{"compound": "CsLiSr₂I₆", "space_group": "R3", "method": "r2SCAN+rVV10", "E_hull [meV atom⁻¹]": 79, "cohesion energy [eV per atom]": 3.24, "ρ_calc [g cm⁻³]": 3.97, "spin-orbit-corrected formation energy per atom [eV per atom]": -1.727}
{"compound": "Zn₂TiON₂", "space_group": "Cmc2₁", "method": "r2SCAN + spin-orbit coupling", "r2SCAN band gap with spin-orbit coupling [eV]": 2.32}